DFT results

Formula  Symmetry  Case  Functional  Remark  Result
Cd2Mg2SeTe3  Pm, #6  -  DFT (r2SCAN)  -  a 7.388 Å; unit-cell edge length b 4.521 Å; unit cell dimension c 7.817 Å; D_calc 4.676 g/cc; ⟨d_NN⟩ 2.713 Å; β (conventional cell) 90.16 degrees
Ga6Te5Se  Cm, #8  two-dimensional structure, 2 ML  PBEsol+D3(BJ)  doubtful  E_vac − E_CBM 3.49 eV
Cs2Se (010) surface  Fdd2, #43  film 14.4 angstroms in thickness  HISS  -  E_vac − E_VBM 3.20 eV
V2Nb2S5Te3  Pm, #6  -  HSE06+D3(BJ)  -  calculated bandgap 0.00 eV
MnLiNaS2  P1, #1  -  GW (G₀W₀@HSE06)  -  calculated maximum bandgap in the neighbourhood of the Fermi energy 4.156 eV; calculated energy of the lowest unoccupied state relative to the highest occupied state 4.156 eV
Co2TiZr2Si3  Cmc2_1, #36  -  r2SCAN+rVV10  doubtful: it includes the strain energy of another functional's geometry  formation energy per atom -0.82 eV/atom
TaYO4 (110) surface  Pmn2_1, #31  film 9.7 angstroms in thickness  hybrid DFT (HSE06)  doubtful: the cells may differ in a second way, such as a distortion that only some of them made, so their differences needn't come from the stated change  ⟨d_NN⟩ 1.981 Å; smallest interatomic separation 1.823 Å
Bi2RbBr7 (100) surface  P-1, #2  film 14.7 angstroms in thickness  DFT (PBEsol)  -  E_vac − E_CBM 4.21 eV
SnGe14C  P3m1, #156  neutral carbon vacancy defect, 64-atom supercell, referenced to the pure elements  PET-MAD-S 1.6 (machine-learned potential)  -  E_form -2.27 eV
PtTiGe2 (010) surface  Pmc2_1, #26  film 12.9 angstroms in thickness  DFT (LDA)  -  density of electronic states g(E) within roughly 0.2 eV on either side of the Fermi level 0.692 states/eV per atom
Nb12MoAl3  Pmmm  neutral Nb vacancy (site 5 of 5), 32-atom cell  DFT (r2SCAN)  -  average nearest-neighbor outward relaxation at the defect site 0.008 Å; maximum host-atom displacement 0.189 Å
CuAg (001) surface  Cmmm, #65  film 12.4 angstroms in thickness  DFT (r2SCAN)  -  workfunction 4.12 eV
Rb2InGaAs2O  Cm  -  optB88-vdW  -  formation energy per atom -0.94 eV/atom
AlNbF5  C2/m, #12  -  DFT (r2SCAN)  doubtful: the average over energy may be far from the value at the Fermi level itself, and can even change the other way  density of electronic states g(E) within roughly 0.4 eV on either side of the Fermi level 0.726 states/eV per atom
PdCs2Cl4  P4/mmm, #123  rubidium dopant on a cesium site, 8.33% Rb substitution  r2SCANh  -  calculated maximum bandgap in the neighbourhood of the Fermi energy 2.987 eV; calculated energy of the lowest unoccupied state relative to the highest occupied state 2.987 eV
FeCoPd2As2  P-4m2  -  OFR2  doubtful  magnetization M 0.16 μB per atom
Ga2ZnPd2Y  P-3m1, #164  -  HISS  -  calculated bandgap 0.00 eV
Mo2Ta3  P4/mmm, #123  neutral oxygen interstitial, 40-site supercell, μ_Ta at the Ta-rich limit  DFT (PBEsol)  -  E_form -2.90 eV
AuMg2Ba (001) surface  Cmcm, #63  film 8.4 angstroms in thickness  PET-OMAD-S (machine-learned potential)  -  surface energy per unit area 0.64 J/m2
Ge13Si3  R3m, #160  bismuth dopant on a germanium site (site 9 of 13), 1 out of 39  DFT (r2SCAN)  -  calculated maximum bandgap in the neighbourhood of the Fermi energy 0.435 eV; calculated energy of the lowest unoccupied state relative to the highest occupied state 0.000 eV
NpSbSe  P4/nmm, #129  neutral interstitial antimony, 24-atom supercell, referenced to the pure elements  SevenNet-0 (machine-learned potential)  -  E_form 2.96 eV
GaIn2As2Sb  P-3m1, #164  -  DFT (r2SCAN)  -  density of electronic states g(E) within roughly 0.4 eV on either side of the Fermi level 0.439 states/eV per atom
Ru5Ti4Ge  P4/mmm, #123  -  MACE-MPA-0 (machine-learned potential)  -  V/N 14.4 Å3/atom
ZnSr2BaF8  P2/m, #10  neutral fluorine vacancy defect (4-fold site), cell size N_atoms = 36  DFT (PBEsol)  -  total spin moment per cell 1 μB; maximum site-projected spin moment 0.279 μB